MgO by HSEsol => theoretical largest spacing between adjacent energy levels near the Fermi level 6.485 eV, theoretical occupied-unoccupied gap 6.485 eV; vs experimental value: band gap 7.7 eV (rock salt)